Computed values

1. orthorhombic Tm$_{3}$Rh$_{3}$Ga$_{8}$ [Immm, no. 71]: r²SCAN interband ε$_{2}$ at 3 eV 18, interband ε$_{2}$ at 5 eV 9.0
2. orthorhombic ZrMoAl [Imma, no. 74]: r²SCAN interband ε$_{2}$ at 3 eV 15, interband ε$_{2}$ at 5 eV 7.6
3. monoclinic Sr$_{3}$Pd$_{7}$Sb$_{2}$ [P2/m, no. 10]: r²SCAN interband ε$_{2}$ at 0.5 eV 46, interband ε$_{2}$ at 0.75 eV 33, interband ε$_{2}$ at 1 eV 24, interband ε$_{2}$ at 1.25 eV 23, interband ε$_{2}$ at 1.5 eV 16, interband ε$_{2}$ at 2 eV 14
4. Sr [R-3m]: r²SCAN interband ε$_{2}$ at 0.5 eV 34, interband ε$_{2}$ at 0.75 eV 36, interband ε$_{2}$ at 1 eV 21, interband ε$_{2}$ at 1.25 eV 19, interband ε$_{2}$ at 1.5 eV 15, interband ε$_{2}$ at 2 eV 8.2
5. tetragonal Hf$_{2}$In [I4/mmm, no. 139]: r²SCAN interband ε$_{2}$ at 3 eV 18, interband ε$_{2}$ at 5 eV 13
6. hexagonal GdMgPt [P$\bar{6}$2m, no. 189]: r²SCAN interband ε$_{2}$ at 0.5 eV 72, interband ε$_{2}$ at 0.75 eV 51, interband ε$_{2}$ at 1 eV 38, interband ε$_{2}$ at 1.25 eV 24, interband ε$_{2}$ at 1.5 eV 21, interband ε$_{2}$ at 2 eV 20
7. monoclinic ZnInGa$_{2}$ [P2$_{1}$/m, no. 11]: r²SCAN interband ε$_{2}$ at 3 eV 7.7, interband ε$_{2}$ at 5 eV 1.5
8. orthorhombic La$_{4}$GaBiN [Cmcm, no. 63]: r2SCAN+rVV10 interband ε$_{2}$ at 0.5 eV 32, interband ε$_{2}$ at 0.75 eV 24, interband ε$_{2}$ at 1 eV 24, interband ε$_{2}$ at 1.25 eV 19, interband ε$_{2}$ at 1.5 eV 17, interband ε$_{2}$ at 2 eV 12